| Formula | Symmetry | Method | Remark | Bulk modulus [GPa] |
|---|---|---|---|---|
| AgZn2AlS2O2 | Fmm2 | SevenNet-l3i5+D3(BJ) (machine-learned potential) | - | 81 |
| Sc2AlSi2 | Immm | PBEsol | - | 106 |
| MgZn4O5 | I-4 | PBEsol | - | 139 |
| SrCaPd2Au8 | Imm2 | PBEsol | - | 122 |
| Mn2WSi | Ama2 | MACE-MPA-0 (machine-learned potential) | - | 204 |
| Sr3CdIn6O12Te | R3m | PBEsol | - | 45 |
| SiSSe | I212121 | PBEsol | - | 25 |
| Ta3W5N8 | C2/m | MACE-MPA-0 (machine-learned potential) | - | 443 |
| V3SnN | Pm-3m | PBEsol | - | 218 |
| W3Fe | Cmmm | SevenNet-l3i5 (machine-learned potential) | doubtful: it relaxed to a cell whose proportions differ from the given one's by over 8% | 333 |
| Ag2FeVS4 | Amm2 | r2SCAN | not the ground state | 66 |
| Sc3Te2Se | P-3m1 | PET-OMat-S (machine-learned potential) | - | 66 |